Relaxed structures from a DFT study of the reaction HI* → H* + I* on Al-terminated θ-CuAl2(001) precovered with 6.8 I per nm²

They can include metastable forms and reference structures, such as a clean host or a free molecule. Learned potentials proposed many of the starting structures, and made any amorphous part.

A slab (Al64Cu24I10), relaxed in rev-vdW-DF2 with the first 48 atoms held:
98
Lattice="12.0884 0 0 0 12.0884 0 0 0 25" pbc="T T F"
Al 3.979 0.957 6
Al 10.023 0.957 6
Al 0.957 2.065 6
Al 7.001 2.065 6
Al 5.088 3.979 6
Al 11.132 3.979 6
Al 2.065 5.088 6
Al 8.11 5.088 6
Al 3.979 7.001 6
Al 10.023 7.001 6
Al 0.957 8.11 6
Al 7.001 8.11 6
Al 5.088 10.023 6
Al 11.132 10.023 6
Al 2.065 11.132 6
Al 8.11 11.132 6
Cu 0 0 7.218
Cu 6.044 0 7.218
Cu 3.022 3.022 7.218
Cu 9.066 3.022 7.218
Cu 0 6.044 7.218
Cu 6.044 6.044 7.218
Cu 3.022 9.066 7.218
Cu 9.066 9.066 7.218
Al 2.065 0.957 8.435
Al 8.11 0.957 8.435
Al 5.088 2.065 8.435
Al 11.132 2.065 8.435
Al 0.957 3.979 8.435
Al 7.001 3.979 8.435
Al 3.979 5.088 8.435
Al 10.023 5.088 8.435
Al 2.065 7.001 8.435
Al 8.11 7.001 8.435
Al 5.088 8.11 8.435
Al 11.132 8.11 8.435
Al 0.957 10.023 8.435
Al 7.001 10.023 8.435
Al 3.979 11.132 8.435
Al 10.023 11.132 8.435
Cu 0 0 9.653
Cu 6.044 0 9.653
Cu 3.022 3.022 9.653
Cu 9.066 3.022 9.653
Cu 0 6.044 9.653
Cu 6.044 6.044 9.653
Cu 3.022 9.066 9.653
Cu 9.066 9.066 9.653
Al 0.881 2.142 10.693
Al 8.158 5.15 10.692
Al 3.941 6.964 10.712
Al 8.176 11.203 10.725
Al 3.898 0.904 10.777
Al 0.941 8.102 10.813
Al 5.137 9.972 10.797
Al 10.071 0.966 10.879
Al 7.052 2.078 10.942
Al 5.099 3.988 10.882
Al 11.096 4.011 10.93
Al 2.04 5.085 10.909
Al 10.039 6.987 10.858
Al 6.991 8.08 10.898
Al 11.092 9.981 10.874
Al 2.039 11.126 10.868
Cu 6.042 0.022 12.102
Cu 2.992 3.042 12.077
Cu 6.042 6.047 12.103
Cu 3.002 9.047 12.077
Cu 9.008 8.959 12.128
Cu 12.048 12.016 12.128
Cu 9.164 2.903 12.24
Cu 0.014 6.026 12.216
Al 5.03 2.056 12.995
Al 0.848 9.877 13.039
Al 7.388 4.27 13.136
Al 7.181 10.202 13.12
Al 4.071 11.014 13.117
Al 1.667 1.306 13.164
Al 4.579 7.582 13.289
Al 10.979 8.003 13.346
Al 8.148 0.807 13.37
Al 0.873 3.935 13.355
Al 3.788 5.026 13.356
Al 10.089 5.039 13.418
Al 8.039 6.952 13.415
Al 10.057 10.975 13.354
Al 11.075 1.857 13.509
Al 1.858 7.22 13.465
I 5.397 9.442 15.114
I 5.84 3.499 15.182
I 2.944 0.259 15.252
I 10.336 9.424 15.643
I 2.25 4.275 15.691
I 7.487 0.336 15.912
I 10.662 4.952 15.932
I 1.849 8.132 15.944
I 11.252 1.148 16.01
I 7.422 6.789 16.001
